- hydroxylated α-Al$_2$O$_3$(0001) termination with 15.3 μ-OH/nm², C atom (in C10H14IrO4; bonded to H and 2 C; C-C 1.40 to 1.42 Å) of the adsorbed product of the step O-H* + Ir(acac)3 → O-Ir(acac)2* + Hacac, surface coverage 0.73 nm⁻²: HSE06 ΔSCF on r2SCAN+rVV10 geometries (remark: its lab check passed, but had no case like this; the product may have lower forms) BE(C 1s) relative to E$_{vac}$ of the surface prior to adsorption (single-line experimental calibration) 287.66 eV
- (101) face of alpha-cristobalite SiO$_2$ carrying 4.9 hydroxyls per square nanometre as single silanols, C atom (in a molecule with no bond to the surface; bonded to 2 C and 2 Co) of intact adsorbed dicobalt hexacarbonyl tert-butylacetylene, surface coverage 0.61 nm⁻²: HSE06 ΔSCF on r2SCAN+rVV10 geometries (remark: its lab check passed, but had no case like this) BE(C 1s) relative to E$_{vac}$ of the surface prior to adsorption (single-line experimental calibration) 289.91 eV
- bare Pt(111), C atom (in C2H5; bonded to 2 H and C, and to Pt of the surface) of the adsorbed product of the step ZnEt2 → ZnEt* + Et*, coverage 0.94 per nm²: RPBE ΔSCF on r2SCAN+rVV10 geometries (remark: its lab check passed, but had no case like this; the program warned about the relaxation's electronic state; the product may have lower forms) C 1s binding energy (referenced to the Fermi level, calibrated to one measured line) 283.20 eV
- clean Cu(111), C atom (bonded to H and 2 C, and to Cu of the surface; one of 3 alike) of intact adsorbed (1,3-cyclohexadiene)(methylcyclopentadienyl)iridium, surface coverage 0.67 nm⁻²: PBEsol ΔSCF on r2SCAN+rVV10 geometries (remark: its lab check passed, but had no case like this; partly dissociated, with a bond stretched by over 18%) C 1s binding energy (referenced to the Fermi level, calibrated to one measured line) 284.01 eV
- OH-terminated m-ZrO$_2$($\bar{1}$11) (4.5 bridging OH nm⁻²), C atom (in C11H19O2; bonded to 3 H and C; one of 6 alike) of reacted 2,2,6,6-tetramethyl-3,5-heptanedione (enol) (split into C11H19O2 (on Zr) and H (on O)), surface coverage 0.56 nm⁻²: r2SCAN ΔSCF on r2SCAN+rVV10 geometries (remark: its lab check passed, but had no case like this; other products may be lower) BE(C 1s) relative to E$_{vac}$ of the surface prior to adsorption (single-line experimental calibration) 289.53 eV
- OH-terminated m-HfO$_2$(001) (7.6 bridging OH nm⁻²), C atom (in C5HF6O2; bonded to O and 2 C; one of 2 alike) of reacted hexafluoroacetylacetone (enol) (split into C5HF6O2 (on Hf) and H (on O)), surface coverage 0.95 nm⁻²: r2SCAN ΔSCF on r2SCAN+rVV10 geometries (remark: its lab check passed, but had no case like this; other products may be lower; less sure, as electrons probably drifted into a level that the hole pulls down) BE(C 1s) relative to E$_{vac}$ of the surface prior to adsorption (single-line experimental calibration) 292.54 eV
- bare Mo(110), C atom (bonded to 4 C; one of 2 alike) of intact adsorbed 2,2,6,6-tetramethyl-3,5-heptanedione (enol), coverage 0.65 per nm²: PBEsol ΔSCF on r2SCAN+rVV10 geometries (remark: its lab check passed, but had no case like this) C 1s binding energy (referenced to the Fermi level, calibrated to one measured line) 285.54 eV
- clean Ir(111), C atom (in CO; bonded to O, and to Ir of the surface; one of 2 alike) of reacted dicobalt hexacarbonyl tert-butylacetylene (split into C10H9Co2O4 (on Ir), 2 × CO (on Ir) and H (on Ir)), surface coverage 0.63 nm⁻²: r2SCAN ΔSCF on r2SCAN+rVV10 geometries (remark: its lab check passed, but had no case like this; other products may be lower) C 1s binding energy (referenced to the Fermi level, calibrated to one measured line) 286.27 eV
- OH/H-terminated AlN(10$\bar{1}$0) (one OH on each top-layer Al, one H on each top-layer N), C atom (in C6H18N3Ti; bonded to 3 H and N; one of 6 alike) of the adsorbed product of the step O-H* + Ti(NMe2)4 → O-Ti(NMe2)3* + HNMe2, surface coverage 1.08 nm⁻²: r2SCAN ΔSCF on r2SCAN+rVV10 geometries (remark: its lab check passed, but had no case like this; the surface is metastable, as it has a lower form; the product may have lower forms) BE(C 1s) relative to E$_{vac}$ of the surface prior to adsorption (single-line experimental calibration) 290.66 eV
- Si(100)-(2×1), with one H on each dimer atom, C atom (in C5H5Ni; bonded to H, 2 C and Ni; one of 5 alike) of the adsorbed product of the step Si-H* + NiCp2 → Si-Ni(C5H5)* + CpH, coverage 0.85 per nm²: PBEsol ΔSCF on r2SCAN+rVV10 geometries (remark: its lab check passed, but had no case like this; the product may have lower forms; less sure, as electrons probably drifted into a level that the hole pulls down) BE(C 1s) relative to E$_{vac}$ of the surface prior to adsorption (single-line experimental calibration) 289.24 eV
- hydroxylated anatase TiO2(001), with 4.7 terminal OH per nm², C atom (bonded to 3 H and N; 5.4 Å above the adsorbate-free surface's top heavy atom; one of 4 alike) of intact adsorbed HfCp(NMe2)3, coverage 0.78 per nm²: PBEsol ΔSCF on r2SCAN+rVV10 geometries (remark: its lab check passed, but had no case like this; the real surface's full reconstruction is left out; at best metastable, as a reacted form is lower) BE(C 1s) relative to E$_{vac}$ of the surface prior to adsorption (single-line experimental calibration) 291.18 eV
- bare Ru(0001), C atom (in C14H18Ru; bonded to 3 C) of reacted Ru(EtCp)2 (rearranged), coverage 0.99 per nm²: PBEsol ΔSCF on r2SCAN+rVV10 geometries (remark: its lab check passed, but had no case like this; other products may be lower) C 1s binding energy (referenced to the Fermi level, calibrated to one measured line) 284.26 eV
- hydroxyl-terminated beta-Ga$_2$O$_3$ (010) surface carrying 5.8 OH/nm² at terminal sites and 5.8 OH/nm² at bridging sites, C atom (in C2H3O2; bonded to 3 H and C) of the adsorbed product of the step OH* + AcOH → OAc* + H2O, surface coverage 0.73 nm⁻²: PBEsol ΔSCF on r2SCAN+rVV10 geometries (remark: its lab check passed, but had no case like this; the product may have lower forms) BE(C 1s) relative to E$_{vac}$ of the surface prior to adsorption (single-line experimental calibration) 290.63 eV